- [CrCl₅(H₂O)]²⁻ in aqueous solution, octahedral, S = 3/2: B3LYP-D4/C-PCM with no outer waters shortest Cr–Cl bond distance 2.341 Å, longest Cr–Cl bond distance 2.406 Å, distance between chromium and the coordinated water oxygen 2.129 Å